Calculated properties

| Formula | Symmetry | System | Method | Remark | Result |
|---|---|---|---|---|---|
| Ga₅P₂Sb₃(11-20) | No. 160 | thickness t = 8.3 Å | DFT-r2SCAN | - | VBM depth below vacuum 5.01 eV |
| Ir2RhGa6 | P-3m1 | neutral Ir vacancy, 36-atom cell, from the pure elements | DFT (LDA) | doubtful: it includes the strain energy of another functional's geometry | formation enthalpy 1.25 eV |
| SrAgCrTe3 | P21/m | - | DFT (LDA) | - | net magnetization 0.50 μ_B/atom |
| Ru4IrNiAl4 | P4mm | neutral Ru vacancy (site 1 of 4), 40-atom cell | DFT-r2SCAN | - | mean radial shift ⟨Δr⟩ of the defect's first neighbours (negative if inward) -0.019 Å; max. displacement of host atoms 0.232 Å |
| hafnium zirconium nitride (Hf₂Zr₃N₅) | No. 139 | (110)-oriented surface, thickness t = 9.1 Å | DFT-r2SCAN | - | DOS within ~0.2 eV of EF 0.377 states/eV per atom |
| indium gold antimonide (InAu₅Sb₂) | No. 11 | cadmium-on-indium substitution (Cd_In), 1 out of 4 | DFT-HSE06 | - | DOS within ~0.4 eV of EF 0.297 states/eV per atom |
| cesium rubidium iridium oxide (CsRb₂IrO₄) | No. 119 | fluorine-on-oxygen substitution (F_O), 1 out of 16 | HISS | doubtful | computed largest energy gap near the Fermi level 1.933 eV |
| 4Hb-tantalum(IV) selenide | - | ruthenium-on-tantalum substitution (Ru_Ta) (site 2 of 2), 1 out of 12 | optB88-vdW | - | DOS within ~0.4 eV of EF 0.405 states/eV per atom |
| Zn6SSe5 | R3 | - | DD-RSH-CAM | - | computed largest energy gap near the Fermi level 3.198 eV; computed electronic gap between occupied and empty levels 3.198 eV |
| Cd₂Zn₂S₃Te(11-20) | No. 160 | thickness t = 10.1 Å | Stillinger-Weber (force field) | - | surface energy σ 0.75 J m-2 |
| Ti₂Pd₃Te₈Se₂ | No. 156 | niobium-on-titanium substitution (Nb_Ti) (next to 3 Se and 3 Te), 1 out of 6 | DFT (LDA) | - | DOS within ~0.4 eV of EF 0.621 states/eV per atom |
| Mg4Ag2InGaS8 | Amm2 | - | DFT-r2SCAN | - | median ħω of optical transitions 6.909 eV; enthalpy of mixing ΔH_mix from the I-42m end members Mg₂AgInS₄ and Mg₂AgGaS₄ 3.526 meV per atom |
| Sr3Ga3Si2SbO14 | P321 | In substituting for Ga, 1 in 6 | DFT-HSE06 | - | substitutional energy 1.35 eV |
| Hf₃Ti₂S₄Se₆ | No. 8 | freestanding sheet, 2-layer stack | vdW-DF | doubtful | electron affinity χ 5.35 eV |
| Ba-Ca compound BaCa₆ | No. 148 | (10-10)-oriented surface, thickness t = 9.5 Å | AM05 | - | DOS within ~0.2 eV of EF 1.094 states/eV per atom |
| tantalum sulfide (Ta₂S₃) | No. 182 | niobium-on-tantalum substitution (Nb_Ta) (site 1 of 3), 1 out of 24 | DFT-HSE06 | doubtful: it includes the strain energy of another functional's geometry | substitutional energy -0.21 eV |